Computed values

HSE06 predicts that the (0 1 0) surface of KCaBrI<sub>2</sub> (P2<sub>1</sub>/m) (film thickness 9.2 Å) has a valence band maximum below the vacuum level of 6.83 eV.

HISS predicts that the (0 0 1) surface of MgHgO<sub>2</sub> (C2/c) (film thickness 10.7 Å) has a valence band maximum below the vacuum level of 7.08 eV.